Calculated properties

compound & symmetry & system & expt. & method & remark & result \\
\hline
PbSnGeTe₃ & Cm & - & - & r2SCAN+rVV10 & - & volume 31 Å³ per atom \\
SrInGaAs₂ & P6₃mc & gap: HSE06, wavelength: 365, period: 100, width: 30, height: 150 & - & an index that was given by hand & a lower bound, with an index that was given by hand & wire-grid extinction ratio at 365 nm 67.6 dB \\
Mg₃BiSb₅ & I2₁2₁2₁ & - & - & r2SCAN+rVV10 & - & lattice thermal conductivity along a at 300 K by the Boltzmann equation in r2SCAN 1.75 W/(m K); lattice thermal conductivity along b at 300 K by the Boltzmann equation in r2SCAN 1.26 W/(m K); lattice thermal conductivity along c at 300 K by the Boltzmann equation in r2SCAN 2.34 W/(m K); free path beyond which half of the heat is carried at 300 K by the Boltzmann equation in r2SCAN 55.2 nm; mean lattice thermal conductivity with one isotope of each element at 300 K by the Boltzmann equation in r2SCAN 1.80 W/(m K); share of the heat-carrying phonons' scattering that is by four-phonon collisions at 300 K by the Boltzmann equation in r2SCAN 10.4 % \\
CaGeN₂ & Pca2₁ & (010) facet & - & DFT-r2SCAN & - & ionization potential 2.9 eV \\
K₂PrSbS₄ & P1̄ & - & - & r2SCAN+rVV10 & 4f moments left out & net moment 0.0 μB per atom \\
ZrSn₂O₆ & Cmmm & - & - & DFT-HSE06 & - & calculated least direct gap 3.56 eV; calculated band gap with spin-orbit coupling 3.57 eV \\
Sr₂Y₃N₃H₄ & I4/mmm & - & - & DFT-r2SCAN & - & energy of formation -1.2 eV per atom \\
YScAl₂O₆ & P3̄m1 & - & - & DFT-r2SCAN & - & net moment 0.0 μB per atom \\
InGa₂P₃ & P3m1 & - & - & DD-r2SCANH with spin-orbit coupling & - & excess of the least direct gap over the band gap by DD-r2SCANH 0.00 eV \\
LiSrBeSi & Cmcm & - & - & r2SCAN+rVV10 & - & volume 21 Å³ per atom \\
K3MgP & P4/nmm & - & - & DFT-r2SCAN & - & energy of formation -0.4 eV per atom \\
Ta₂W₂FeB₄ & C2/m & - & - & DFT-r2SCAN & - & bulk modulus 312 GPa \\
ScBe2C2 & P-3m1 & - & - & optB86b-vdW & - & volume 9 Å³ per atom \\
GaAl(BO₃)₂ & R3̄ & - & - & HISS & - & calculated band gap by HISS 8.26 eV; calculated excess of the least direct gap over the band gap by HISS 0.02 eV \\
Sc₄N₃ & C2/c & - & - & DFT-r2SCAN & - & volume 13 Å³ per atom \\
VS & P6₃/mmc & - & - & DFT-r2SCAN & - & largest atomic moment 2.22 μB; magnetisation 0.00 T; lead of parallel spins over the best other order -354 meV per magnetic atom \\
Na₅NiO₄ & Pbca & - & - & DFT-r2SCAN & - & bulk modulus 45 GPa \\
Pd₁₉Pt₂Au₆O₃₀ & C2/m & - & - & DFT-r2SCAN & - & density 9.18 g/cm³; energy above competing phases 39 meV/atom; cohesive energy 3.86 eV/atom; states at Fermi level 0.19 per eV per atom \\
NiAs-type MgS & - & bands: hse06, direction: fastest, kelvin: 600, field: 100, length: 50 & - & ensemble Monte Carlo (on r2SCAN's valleys corrected by HSE06) & with couplings borrowed from higher states & electron mobility along the field by Monte Carlo at 600 K 35 cm²/(V s) \\
Tl₃LaS₃ & P2₁/m & (101) facet & - & r2SCAN+rVV10 & - & surface energy 0.2 J/m² \\
TlGeAs & P3̄m1 & - & - & r2SCAN+rVV10 & - & energy of formation 0.0 eV per atom \\
CsReO₄ & I4₁/a & - & CsReO4 (orthorhombic H0_4, Pnma): density = 4.99 g/cm³ & PBE0 & - & calculated least direct gap 6.89 eV; density 4.75 g/cm³; energy above competing phases -222 meV/atom \\
Na₂PbNiO₄ & I2₁2₁2₁ & temperature: 300 & - & Boltzmann equation in r2SCAN+U & without scattering by spins & mean lattice thermal conductivity in r2SCAN+U at 300 K 3.76 W/(m K) \\
Na₂YSbO & P4/mmm & (112) facet & - & DFT-r2SCAN & - & surface energy 0.8 J/m² \\